Calculated properties

- HfPt2Se4Te2 [Cm]: r²SCAN+D3(BJ) mean distance between the hafnium site and the 8 closest atoms 2.890 Å
- Hf1 Ta2 W8 [C2/m, no. 12]: r²SCAN mean distance between the hafnium site and the 8 closest atoms 2.829 Å